formula & space group & system & theory & result \\
\hline
cubic MoKCs2F6 & Fm-3m, no. 225 & - & r²SCAN & computed energy band gap 3.07 eV \\
orthorhombic IrNiY & Imma, no. 74 & - & r²SCAN & rigidity modulus 65 GPa; Young's modulus of elasticity 172 GPa \\
CaAl2Si2O8 & P-3c1 & - & r²SCAN & ε_elec from r2SCAN 2.53 \\
triclinic Be2H7P3O7 & P1, no. 1 & - & PBE & mass density 1.53 g/cm^3; formation energy with respect to competing phases 35 meV per atom; cohesive energy Ec 4.31 eV atom⁻¹ \\
trigonal PbTlTi6N & P3m1, no. 156 & - & LDA & volume per atom 15.6 Å³/atom \\
delafossite AgFeO2 & R-3m & - & r²SCAN+U & total magnetic moment per atom 0.00 μB/atom \\
monoclinic TiPbNa2O4 & C2, no. 5 & spin-paired calculation & r²SCAN & formation energy from the elements -2.25 eV atom⁻¹ \\
monoclinic CoLiSbO4 & C2/m, no. 12 & - & a learned potential, on a structure that the potential relaxed and DFT didn't & mean atomic volume of the structure optimised with a machine-learned potential and not with DFT 11.70 Å³/atom; MLFF formation energy E_form of the MLFF-optimised structure without DFT re-optimisation -1.681 eV atom⁻¹; energy relative to competing phases from a machine-learning potential, on a geometry optimized with the potential but not with DFT 88 meV per atom \\